First-principles data

| Formula | Case | Functional | Remark | Quadrupole coupling eQVzz/h of ⁵⁹Co [MHz] |
|---|---|---|---|---|
| Ge | Co_i defect, at the measured lattice, charge +1, spin 1, about Td symmetry, nucleus: Co with 10 Ge at 2.52 to 2.85 Å, part of the defect and with the most spin | DD-PBE0 on HSE06 geometries | not checked against measurements | 0.00 |